Al₅InN₄As₂ [Cm], under uniaxial strain of -2.4% in the [001] direction | RPBE | density of states within about 0.4 eV of the Fermi level 0.041 states/eV per atom
PbSnSSe [Amm2] | HSE06@PBE (remark: doubtful: the step to a band edge, which was taken from another method's bands, may not hold here) | theoretical band gap 1.1 eV
hexagonal BN, biaxial ε∥ = +0.75%, (0001) plane | rev-vdW-DF2 | energy relative to the unstrained cell 3.193 meV/atom | mean in-plane stress, positive in tension 7.815 GPa
GeSi₄C₅ [Cm] | r2SCAN | volume 11 Å³/atom
GdGaO₃ [R3c] | PBE | magnetic moment 1.4 μB/atom
PtCu [Cmmm], at p = 12 GPa | LAK | density of states within about 0.2 eV of the Fermi level 0.383 states/eV per atom | mean Fermi velocity 8.534 10⁵ m/s | enthalpy relative to the CsCl type structure 29.07 meV/atom
Al₂NP [P3m1] | PET-OMat-S (machine-learned potential) | elastic constant C44 53.67 GPa | Poisson's ratio (Hill average) 0.274 | Vickers hardness (empirical estimate) 9.060 GPa | longitudinal speed of sound in a polycrystal 8.452 km/s | transverse speed of sound in a polycrystal 4.719 km/s | elastic Debye temperature 630.8 K
MoVP2I2 [P-6m2], at 1.5 GPa | r2SCAN | density of states within about 0.2 eV of the Fermi level 0.451 states/eV per atom | spin polarisation near the Fermi level 95.63 % | largest spin moment on one atom 1.662 μB